Simulation summary

| formula | symmetry | case | functional | remark | result |
|---|---|---|---|---|---|
| Na<sub>2</sub>CoGaO<sub>4</sub> | C2/m | +0.8% uniaxial strain along [010] | PET-OMat-S+D3(BJ) (machine-learned potential) | - | lowest Γ-point phonon frequency excluding acoustic modes (imaginary reported as negative) 180.4 cm⁻¹ |
| HfCo<sub>3</sub>P<sub>2</sub> | P6/mmm | - | PBE | - | length of lattice vector a 4.984 Å; lattice constant c 3.440 Å; ρ<sub>calc</sub> 9.361 g/cm3; mean nearest-neighbor separation 2.348 Å |
| SnGe<sub>2</sub>Si<sub>2</sub> | Cm | +1.5% biaxial strain in the (001) plane | r²SCAN | - | average volume per atom 24.3 Å³/atom |
| WMoO<sub>6</sub> | - | ultrathin sheet, +2% uniaxial strain in its plane, at right angles to a shortest lattice vector | PBE | doubtful | VBM depth below vacuum 8.89 eV |
| Na<sub>2</sub>MnV<sub>3</sub>O<sub>8</sub> | R3c | - | PBE+U | - | E<sub>form</sub> -2.32 eV/atom |
| TlInS<sub>2</sub>-III | P6<sub>3</sub>/mmc | - | LDA | - | B<sub>0</sub> 60 GPa |
| SnReSe<sub>4</sub> | P-6m2 | -0.8% biaxial strain in the (0001) plane | rev-vdW-DF2 | - | strain perpendicular to the (0001) plane 0.645 % |
| InGaS<sub>2</sub> | - | ultrathin sheet, +0.5% uniaxial strain along a shortest lattice vector | PBE | - | electron band mass 0.24 m₀ |